Simulation summary

W3MoSi8 (P4/mmm), neutral Mo-on-W antisite (site 2 of 2), 48-atom cell by r2SCAN+SOC => density of states within about 0.4 eV of the Fermi energy 0.102 states/eV per atom
Y2Rh5P2 (P4/mmm, #123), neutral H in an interstitial position (H_i), 36-atom simulation cell by BLYP => density of states within about 0.4 eV of the Fermi energy 0.450 states/eV per atom
AuAg2Sn (I-4m2, #119) by SG4 => density of states within about 0.4 eV of the Fermi energy 0.258 states/eV per atom
CuNiCo6Al4 (I4/mmm, #139) by PBEsol => density of states within about 0.4 eV of the Fermi energy 0.975 states/eV per atom, degree of spin polarisation around EF -36.96 %, arithmetic mean of the Voigt and Reuss shear moduli 105.1 GPa, VRH Young's modulus 268.1 GPa, highest Gamma-point phonon wavenumber of the calculated cell 390.3 cm-1, highest spin moment of any atom 0.703 Bohr magnetons
V2Al (I4/mmm) by MS1 => density of states within about 0.4 eV of the Fermi energy 0.940 states/eV per atom
Hf2ZrNbS8 (P-3m1, #164), Sb-on-S substitution (SbS) (site 1 of 4), site fraction 1/24 by HSE06+D3(BJ) => density of states within about 0.4 eV of the Fermi energy 0.212 states/eV per atom
Ta3TiVC5 (R3m, #160), neutral vacancy on the vanadium sublattice (v_V), 40-atom simulation cell by HSE06 => density of states within about 0.4 eV of the Fermi energy 0.251 states/eV per atom
MgSc2Al9 (P4/mmm, #123), neutral Al on the Sc site (AlSc), 48-atom simulation cell by r2SCAN => density of states within about 0.4 eV of the Fermi energy 0.352 states/eV per atom